Simulation summary

When Fe$_{\mathrm{Cu}}$ in cubic CuSe$_2$ (sublattice concentration 1/8) is calculated with DFT-r2SCAN (remark: doubtful), the electronic DOS in a window of about ±0.4 eV centered on the Fermi energy is 0.545 states/eV per atom.

We ran DFT-PBEsol on rhombohedral Sn$_4$S$_6$TeSe (space group R3m, No. 160) and found that its compression modulus is 39 GPa.